Computed values

CsMgAuSe2 [P2/c] by PBEsol (remark: doubtful: it relaxed to a cell whose proportions differ from the given one's by over 8%) → lowest optical phonon at the zone centre (negative if imaginary) 29.06 cm⁻¹, mean electronic relative permittivity 5.439, long-wavelength refractive index (mean over directions) 2.332
K₂Ag₂ThS₄ [C2/m], under uniaxial strain of +1.6% in the [100] direction, other dimensions fixed by PBEsol → calculated band gap 1.44 eV
Mg₂TaIn [P4/mmm] by PBEsol → formation energy 0.17 eV per atom
NiRhF₆ [R-3], ε_biax = -2.4% in the (0001) plane by r²SCAN (remark: without LO-TO splitting) → highest zone-center phonon frequency 573 cm⁻¹